Simulation summary

* YBS3O12 [C2/c], small hole polaron: r2SCAN E_ST 1.09 eV, energy level above the valence band maximum 2.68 eV, lattice distortion energy 1.59 eV
* ordered Mg0.5Cd0.5Te [P3m1], small hole polaron: r²SCAN+rVV10 (remark: no self-trapped carrier was found) E_ST 0.00 eV
* holmium tantalum oxide (HoTaO4) [C2/c], small hole polaron: r2SCAN E_ST 0.45 eV, energy level above the valence band maximum 1.50 eV, lattice distortion energy 1.05 eV, migration barrier 0.18 eV
* Sr3CaHf4O12 [Pm], self-trapped hole: r2SCAN E_ST 0.63 eV, energy level above the valence band maximum 1.75 eV, lattice distortion energy 1.12 eV, migration barrier 0.33 eV